DFT results

SnSi3O8 (Pmm2) by PBE -> energy of formation -2.20 eV per atom
W2Mo2S3Te5 (Pm) by PBE+D3(BJ) -> energy of formation -0.43 eV per atom
Cs2HgO2 (I4/mmm) by PBE -> energy of formation -1.04 eV per atom
perovskite SrVO3 by r2SCAN (remark: doubtful: it includes the strain energy of another functional's geometry) -> energy of formation -3.06 eV per atom
Cs2ZnS2 (Ibam) by PET-OMat-S (machine-learned potential) -> energy of formation -1.07 eV per atom
ScNbP2I2 (P2/m) by PBE+D3(BJ) -> energy of formation -0.58 eV per atom
WSeTe (Pm) by PBE+D3(BJ) -> energy of formation -0.25 eV per atom
Al3S4 (Fd-3m) by PET-MAD-S 1.6 (machine-learned potential) -> energy of formation -1.10 eV per atom
AsTaO2Se2 (Cmmm) by LDA (remark: doubtful: it includes the strain energy of another functional's geometry) -> energy of formation -1.16 eV per atom
La2FeAlO6 (P4/mmm) by r²SCAN+rVV10 (remark: doubtful: it includes the strain energy of another functional's geometry) -> energy of formation -3.22 eV per atom
MoWC2 (P3m1) by r2SCAN -> energy of formation 0.39 eV per atom
Cu2SnMoS6 (R3) by r2SCAN (remark: doubtful: it includes the strain energy of another functional's geometry) -> energy of formation -0.39 eV per atom